{"formula": "4H-SiC", "case": "Re replacing Si (Re_Si), 4H polytype, charge -1, on the Si site with 4 C at 1.89 to 1.90 Å, atom: Si with 4 C at 1.83 to 1.89 Å, 3.1 Å from the defect", "xc": "r²SCAN", "QTAIM atomic charge of Si in the ground state [e]": 2.74, "Si Bader charge variation ΔQ with respect to the perfect lattice [e]": 0.00}